compound & space group & theory & relative energy vs. the sphalerite-type polymorph [meV per atom] \\
\hline
magnesium telluride (MgTe) & Fm$\bar{3}$m & DFT (r2SCAN) & 74.59 \\
beryllium oxide (BeO) & I4/m & MACE-MPA-0 (machine-learned potential) & 95.26 \\
aluminum arsenide (AlAs) & P4$_{2}$/mnm & GFN1-xTB (tight binding) & 65.03 \\
gallium phosphide (GaP) & P$\bar{6}$m2 & GFN1-xTB (tight binding) & 498.9 \\